With DFT-HSE06, we obtain for CH5B9Br5Cs [P4/nmm] a theoretical lowest direct bandgap of 4.64 eV and a theoretical electronic band gap Eg with SOC included of 4.50 eV.